SevenNet-0+D3(BJ) (machine-learned potential) run on RbNaTe [F-43m, cubic] finished: volume = 41.4 Å³/atom
PBEsol run on RuCoSi2(100) [P2_1, monoclinic], film thickness 4.6 Å finished: average nearest-neighbor distance ⟨dNN⟩ = 2.308 Å, z_max − z_min of the slab's atomic positions = 3.328 Å, minimum interatomic distance = 2.298 Å
PBE run on galena (PbS), (001)-oriented surface, film thickness 15.0 Å finished: surface formation energy = 0.19 J m-2
optB86b-vdW run on W2Mo2S5Se3 [P3m1, trigonal] finished: calculated max. energy gap near EF = 0.338 eV, calculated highest occupied to lowest unoccupied eigenvalue gap = 0.338 eV
PBEsol run on chalcopyrite CdSnAs2(110), film thickness 6.5 Å finished: average nearest-neighbor distance ⟨dNN⟩ = 2.598 Å, z_max − z_min of the slab's atomic positions = 5.029 Å, minimum interatomic distance = 2.535 Å
PBEsol run on CoB [Pnma, orthorhombic] finished: formation energy per atom = -0.48 eV per atom
PBE run on Ga3TeSe2, 2D sheet finished: calculated E_gap = 1.59 eV
PBEsol run on HfTaN2 [P-6m2, hexagonal], P-for-N substitution, 1 out of 18 finished: unit-cell parameter a = 3.047 Å, unit cell dimension c = 5.552 Å, mean dopant–neighbour distance over the 6 closest atoms = 2.367 Å, per-atom volume change ΔV/V0 = 2.882 %